{"compound": "WSiC2", "space_group": "R3m", "method": "r2SCAN", "remark": "doubtful: it includes the strain energy of another functional's geometry", "energy of formation [eV/atom]": 0.2}
{"compound": "ScAlSi2O7", "space_group": "C2", "method": "PBEsol", "energy of formation [eV/atom]": -3.1}
{"compound": "SrPbSn2O6", "space_group": "P4/mmm", "method": "PBEsol", "energy of formation [eV/atom]": -1.8}
{"compound": "PbGeCSi", "space_group": "P3m1", "method": "r2SCAN", "remark": "doubtful: it includes the strain energy of another functional's geometry", "energy of formation [eV/atom]": 0.6}
{"compound": "AuBiH4", "space_group": "Cmmm", "method": "revTPSS", "remark": "doubtful: it includes the strain energy of another functional's geometry", "energy of formation [eV/atom]": 0.6}
{"compound": "MgZnO2", "space_group": "C2", "method": "PW91", "energy of formation [eV/atom]": -2.1}
{"compound": "NiAs-type titanium monotelluride", "method": "PBEsol", "remark": "doubtful: it includes the strain energy of another functional's geometry", "energy of formation [eV/atom]": -0.7}
{"compound": "MnNiVO4", "space_group": "Cmcm", "method": "PBE+U", "energy of formation [eV/atom]": -1.8}